First-principles data

rev-vdW-DF2 predicts that the S_Ti defect 1.1 Å beneath the Si/Ti-terminated (0001) surface of Ti5Si3 (S displaced from the lattice site after relaxation) (remark: metastable, as the impurity lies over 1 eV lower away from the site) has a height of S relative to the top atomic plane of the clean surface of -0.38 Å, an off-center displacement of S of 1.10 Å, a shortest S–Si distance of 2.20 Å, a shortest S–Ti distance of 2.41 Å, a S Bader charge of -1.19 e and a maximum host-atom displacement of 0.65 Å. r2SCAN gives a freestanding 0.42 nm (10-11) film of hexagonal Re (rhenium) in P6_3/mmc (slab of 4 atomic layers cleaved to leave Re 0.35 Å above the underlying plane on each face) (remark: this method missed its lab check on elements' work functions) a work function Φ of 4.83 eV. PBEsol predicts that h-BN-like GaN with 25% Cr substitution on the cation sublattice, layers constrained to be planar (unstressed, disorder represented by a single Ga36Cr12N48 quasirandom cell) (remark: not checked against measurements; an electronic state is unsure) has an a-axis lattice constant of 3.362 Å and a lattice constant c of 4.459 Å. ωB97M-V//ωB97X-D3(BJ) gives the gas-phase ligand exchange Si(CH3)3(OCH3) + Al(CH3)3 → Si(CH3)4 + Al(CH3O)(CH3)2 (remark: not checked against measurements) an activation enthalpy at 298 K relative to the separated reactants on the singlet surface of 44.7 kJ/mol.